Calculated properties

Crystal & Symmetry & System & Method & DOS within ~0.2 eV of E$_{F}$ [states/eV per atom] \\
\hline
MgVGe & P4/nmm & (100) surface, 9.5 Å film & AM05 & 0.713 \\